HCl* → Cl* + H* on Si-terminated Mo5Si3(110) | rev-vdW-DF2 | Cl-H separation at the saddle point for the dissociating bond: 1.41 Å | magnitude of the TS imaginary frequency with the slab atoms held fixed: 74 1/cm | net atomic Bader charges summed over the adsorbate in the transition state: -0.23 e | ΔZPE‡ (forward): -0.05 eV
the reaction Al(C2H5)2(acac)* → Al(C2H5)(acac)* + C2H5* on Al/Ir-terminated IrAl(110), acac: acetylacetonate | harmonic transition-state theory on r2SCAN+rVV10//rev-vdW-DF2 (remark: the same calculation in rev-vdW-DF2 missed its lab check on barriers; a bond is so stretched that an adsorbate may be little more than its pieces) | log10(k1/s⁻¹), forward step, T = 200 °C: 10.4 | log10(k1/s⁻¹), forward step, T = 300 °C: 11.0 | log10(k1/s⁻¹), forward step, T = 400 °C: 11.3
isolated neutral V–Ag atom pair, lowest electronic state obtained, classical binary collision, repulsive part of the potential only, energy in the centre-of-mass frame | scalar-relativistic r2SCAN (remark: not checked against measurements) | momentum-transfer cross section at 100 eV: 4.03 Å² | momentum-transfer cross section at 300 eV: 2.49 Å² | momentum-transfer cross section at 1000 eV: 1.38 Å² | momentum-transfer cross section at 3000 eV: 0.721 Å²
polar orthorhombic (Pca21) Hf0.5Zr0.5O2 with Te on 6.25% of the cation sites, stress-free, one quasi-random Hf15Zr15Te2O64 cell | HSE (remark: not checked against measurements) | bulk modulus (Voigt–Reuss–Hill average): 202 GPa | shear modulus G (VRH): 108 GPa
reaction Mo((CH3)3CN)2(HN(CH3)2)(N(CH3)2)N* → Mo((CH3)3CN)2(N(CH3)2)N* + HN(CH3)2* on Mo/N-terminated β-Mo2N(001) | rev-vdW-DF2 (remark: this method puts whole depositions too far uphill; the program warned about an electronic state) | reaction energy for separately adsorbed reactants and products: -1.49 eV
C16 CuAl2, Pd_Al defect | GGA-PBEsol (remark: not checked against measurements) | change in defect formation energy at -1.5% volumetric strain under hydrostatic deformation: -33 meV | change in defect formation energy at +1.5% volumetric strain under hydrostatic deformation: 33 meV | ΔEf at -2% biaxial strain in the (001) plane: 41 meV | ΔEf at +2% biaxial strain in the (001) plane: -105 meV | change in defect formation energy at -1% strain under uniaxial stress along [100]: 7 meV | change in defect formation energy at +1% strain under uniaxial stress along [100]: -16 meV
Zr at the Σ7 (321)[-111] symmetric tilt grain boundary in bcc Mo, solute coverage of one atom per 0.93 nm² | r²SCAN (remark: this method missed its lab check) | min E_seg vs. substitutional solute in bulk Mo (E_seg < 0: segregation favored): -0.95 eV
gas-phase abstraction Rh(Me-amd)(CO)2 + H → Rh(CH3NC(CH2)NCH3)(CO)2 + H2, Me-amd: N,N'-dimethylacetamidinate | r2SCAN-D4//ωB97X-D3(BJ) (remark: the same calculation in ωB97M-V missed its lab check on activation energies) | 298 K activation enthalpy for the doublet channel measured from the separated-reactant asymptote: 0.0 kJ/mol
clean (100) surface of TiN, reaction [C6H6N]* + Mo(PhEt)2 → [C6H6N]Mo(PhEt)* + PhEt (Mo(PhEt)2 = bis(ethylbenzene)molybdenum) at a full inhibitor layer of aniline (bound by aniline → C6H6N* + ½ H2; 4.5 per nm²), less one molecule per cell,, 1.78 nm² slab cell, gas phase at 10 Pa | transition-state theory on rev-vdW-DF2//r2SCAN+rVV10 (remark: not checked against measurements; a structure isn't fully relaxed; no saddle was found; the products lie above the transition state; with estimated vibrations) | base-10 logarithm of the per-site net rate in s⁻¹ at 150 °C, assuming no competing reactions: -13.8 | base-10 logarithm of the per-site net rate in s⁻¹ at 250 °C, assuming no competing reactions: -10.9 | base-10 logarithm of the per-site net rate in s⁻¹ at 350 °C, assuming no competing reactions: -9.0
alpha-Al2O3 in R-3c, C on Al's site next to a vacancy of O, charge +1, C1 symmetry, local vibrational mode: the highest of 2, mainly a stretch of O-C | r²SCAN (remark: its lab check passed, but had no case like this) | harmonic wavenumber ν̃: 1159 1/cm | harmonic vibrational wavenumber after ¹²C → ¹³C isotopic substitution of the defect's C: 1132 1/cm | ¹⁸O-labelled mode wavenumber in the harmonic approximation (label replacing one ¹⁶O at 1.33 Å from the C of the defect): 1139 1/cm
4H-SiC(0001), with one H on each top Si atom, reaction Si-H* + MoOCl4 → Si-(MoOCl4·H)*, 0.98 nm² cell, gas at 10 Pa | transition-state theory on r2SCAN+rVV10 (remark: this method missed its lab check on sticking probabilities; an electron probably moves on adsorption; on the hexagonally stacked one of this polytype's two terraces) | Ea(from adsorbed state, 250 °C) in the Arrhenius rate law: 1.57 eV | log10 of the prefactor of the reaction from the adsorbed state in s⁻¹ at 250 °C: 11.6 | log10 of the forward rate constant from the adsorbed state (s⁻¹) at 250 °C: -3.6 | base-10 logarithm of the per-site forward rate in s⁻¹ at 250 °C, assuming no reverse reaction: -13.1
the 180° domain wall on (110) in tetragonal KNbO3, at -3% biaxial strain across the polar axis | HSE06 on r2SCAN+rVV10 geometries (remark: not checked against measurements; the path didn't fully converge; may not be converged with the cell's length) | energy barrier for domain-wall motion by one step, per unit area: 256.6 mJ/m²